Computed values

## Cs2MgPbTe4 (cesium magnesium lead telluride) (I-42m)
r²SCAN+rVV10 results
formation energy from the elements: -0.87 eV/atom

## Ba-La-Zn compound BaLa$_3$Zn$_2$ (P4mm)
r²SCAN results
C$_{44}$: 16.47 GPa
Poisson's ratio (Voigt–Reuss–Hill average): 0.237
longitudinal wave velocity of the polycrystalline aggregate: 3.003 km/s
transverse elastic wave velocity in the polycrystal: 1.764 km/s
elastic Debye temperature θ$_D$: 180.8 K

## MgNbPt2 (P4/mmm)
HSE results
wavenumber of the lowest-lying optical phonon at the Brillouin zone centre (negative if imaginary): 90.41 cm^-1

## Sr$_4$N$_2$HI (R-3m)
optB88-vdW results
remark: doubtful
orientationally averaged effective hole mass (harmonic average): 3.021 m_0

## Ti2Al (P-62m)
EAM (force field) results
wavenumber of the lowest-lying optical phonon at the Brillouin zone centre (negative if imaginary): 99.97 cm^-1

## RbAgH2Cl4 (I222)
r²SCAN results
theoretical density: 2.927 g cm⁻³
average nearest-neighbor distance ⟨d$_{NN}$⟩: 1.916 Å
length of lattice vector a: 5.991 Å
lattice parameter b: 7.611 Å
unit-cell edge length c: 8.388 Å
mean distance between the Cl site and its first-shell neighbors: 1.559 Å

## TiLiB (titanium lithium boride) (Cmcm)
HSE results
wavenumber of the lowest-lying optical phonon at the Brillouin zone centre (negative if imaginary): 205.4 cm^-1

## Ru-Ni-Cu compound RuNi$_2$Cu (P-6m2)
GGA-PBEsol results
bulk elastic modulus: 231 GPa

## AuGaSe$_2$ (gold gallium selenide) (P4$_2$/m)
GGA-PBEsol results
one-third of the trace of the high-frequency dielectric tensor: 5.843
direction-averaged n(0): 2.417
birefringence Δn (n$_e$ − n$_o$): 0.197

## Zr-In-Ga compound Zr$_6$InGa (Pm-3)
mBEEF results
DOS within ~0.2 eV of E$_F$: 1.067 states/eV per atom

## Zr-Mn compound ZrMn$_2$ (I4/mmm)
WC results
DOS within ~0.2 eV of E$_F$: 1.133 states/eV per atom
average Fermi velocity: 3.085 10⁵ m/s

## Y$_2$MgSiO$_6$ (R-3)
PET-OMat-S (machine-learned potential) results
C$_{44}$: 68.38 GPa
Poisson's ratio (Voigt–Reuss–Hill average): 0.279
longitudinal wave velocity of the polycrystalline aggregate: 7.168 km/s
transverse elastic wave velocity in the polycrystal: 3.970 km/s
elastic Debye temperature θ$_D$: 600.0 K

## Ca$_2$H$_3$Br (P-3m1)
AFQMC results
E$_{coh}$: 3.065 eV/atom

## MgCN$_2$ (magnesium carbodiimide) (R-3m), (11-20) plane strained biaxially by +1%
GGA-PBEsol results
calculated lowest direct band-gap energy E$_{dir}$: 4.481 eV

## Li2NaAuO (P4/mmm)
PBEsol+D3 results
formation energy from the elements: -1.03 eV/atom

## BaSrFe$_2$O$_6$ (barium strontium iron oxide) (Fm-3m)
HSE12s results
calculated VBM–CBM gap: 0.00 eV